Computed values

- Sc3Al2N5 in Immm, (010) surface, 4.4 Å film: PET-MAD-S 1.6 (machine-learned potential) surface energy per unit area 1.24 J/m^2
- Ti3GeO8 in P2: GGA-PBEsol crystal density 4.793 g/cm³, average distance from each atom to its closest neighbor 1.881 angstrom, lattice parameter a 4.503 angstrom, b 5.446 angstrom, cell length c 4.863 angstrom, angle between the a and c axes of the conventional cell 90.38 °
- GaBP2 in R3m, (11-20) surface, 7.0 Å film: r²SCAN electron affinity χ 4.59 eV
- GeSSe₃Sn, aluminum-for-germanium substitution (Al_{Ge}) in a sheet, 25% Al: WC (remark: doubtful) work function Φ 6.02 eV
- CuTi₂ in I4/mmm: GGA-PBEsol D(E) averaged from about 0.4 eV below to about 0.4 eV above EF 0.774 states/eV per atom
- BaPbZrSnO6 in Pmm2: SevenNet-0 (machine-learned potential) formation energy -2.36 eV per atom
- Au₂Cs₅Ge₈Rb in Pm: GGA-PBEsol (remark: doubtful) directionally averaged hole effective mass (harmonic mean) 0.443 m_e
- MgCdZn2S4 in P3m1, (11-20) surface, 5.9 Å film: GGA-PBE electron affinity χ 3.26 eV